First-principles data

MnPdCuGe [I41/amd] was studied in DFT (PBE), where its largest on-site spin moment equals 3.090 Bohr magnetons.